Simulation summary

NH$_{3}$* + Cl* → NH$_{2}$* + HCl* over Rh(111) at an Cl precoverage of 4.0 per nm², slab cell with a surface area of 1.01 nm² by RPBE//rev-vdW-DF2 (remark: an adsorbed state may be short-lived; only an estimate, as no saddle converged) -> E$_{TS}$ − E(separately adsorbed products) 0.23 eV
NH$_{3}$* → NH$_{2}$* + H* on Ru(10$\bar{1}$5) precovered with 5.9 C$_{2}$H$_{5}$/nm², slab cell with a surface area of 1.35 nm² by r²SCAN+rVV10//rev-vdW-DF2 (remark: the same calculation in rev-vdW-DF2 missed its lab check on clean surfaces' barriers; the layer rearranges into a lower form than its reference; the layer has a lower arrangement that the search missed; the layer rearranges into a higher form than its reference, and a lower one may exist; the search may have missed a lower arrangement of the layer) -> E$_{TS}$ − E(separately adsorbed products) 1.45 eV
MoF$_{6}$* → MoF$_{5}$* + F* on Mo(110) already carrying 23.2 × 10¹⁴ B adatoms/cm², slab cell with a surface area of 1.12 nm² by rev-vdW-DF2 (remark: this method missed its lab check on clean surfaces' barriers; a ligand has nearly left the adsorbed molecule; only an estimate, as no saddle converged) -> E$_{TS}$ − E(separately adsorbed products) 1.89 eV
dissociation of adsorbed MoBr$_{2}$ into adsorbed MoBr and Br on O-covered, Si-terminated tetragonal MoSi$_{2}$(112) (12.1 O nm⁻²), slab cell with a surface area of 1.24 nm² by rev-vdW-DF2 (remark: this method missed its lab check on clean surfaces' barriers; the surface itself rearranges; the layer rearranges into a higher form than its reference, and a lower one may exist; the layer has a lower arrangement that the search missed; the saddle has no imaginary mode on a rigid slab; may include a further rebuilding of the surface; the products may have a lower form, or attract) -> E$_{TS}$ − E(separately adsorbed products) 0.64 eV